DFT results

r2SCAN predicts that In_W in a-WSi$_{2}$ (unweighted average over sites) (remark: not checked against measurements; a learned potential made the glass; some hops differ from the host atom's; only 1 site gave a value; sites were chosen for an easy hop of the host's atom) has a ΔE$_{a}$ vs W self-diffusion, vacancy hop (barrier difference − binding) of -2.42 eV.